Crystal; System; Theory; Remark; Peak normal stress σ_max in an ab initio tensile test [GPa]
S substituting for Cu at the Σ5 (210)[001] symmetric tilt grain boundary in fcc Cu; one S atom per 0.14 nm² of boundary, pulled along its normal at 0 K with the lateral lattice held, 30-site bicrystal 3.6 Å across at its narrowest with boundaries 12 Å apart; RPBE; "not checked against measurements; less sure, as a step didn't converge; a rearranged structure's, as it gave way in part first, so it may depend much on the loading steps; usually a few % past an instability"; 9.9